Calculated properties

the reaction Rh(CH2CHCH2)3* → Rh(CH2CHCH2)2(CH2CHCH)* + H* on Rh(111) precovered with 5.7 NH per nm², 1.57 nm² cell; harmonic transition-state theory on r2SCAN+rVV10//rev-vdW-DF2 (remark: the same calculation in rev-vdW-DF2 missed its lab check on clean surfaces' barriers; the barrier may be too low, as DFT didn't follow the whole path; DFT didn't follow the whole path; the slab's lower magnetic state isn't used; may be too fast, as any rise to the separated fragments isn't counted); lg(k_fwd/s⁻¹) at 200 °C 6.9; lg(k_fwd/s⁻¹) at 300 °C 7.8; lg(k_fwd/s⁻¹) at 400 °C 8.4